Calculated properties

compound, system, theory, remark, "log10 of the reactive sticking probability at 300 °C, assuming no blocking by the layer"
the reaction O2* → 2 O* on Ru(10-15) precovered with 5.9 C2H5 per nm², 1.35 nm² cell, harmonic transition-state theory on RPBE//rev-vdW-DF2, "the layer has a lower arrangement that the search missed; the layer rearranges into a higher form than its reference, and a lower one may exist; the search may have missed a lower arrangement of the layer; any barrier to entering the layer is left out", 0.0
reaction Mo(CH2CHCH2)Cp(CO)2* → MoCp(CO)2* + CH2CHCH2* on Mo(110) precovered with 1.7 (Cp) per nm², 1.75 nm² cell, harmonic transition-state theory on rev-vdW-DF2, "this method missed its lab check on clean surfaces' barriers; no saddle, as the path falls straight to the products; may be too fast, as any rise to the separated fragments isn't counted", 0.0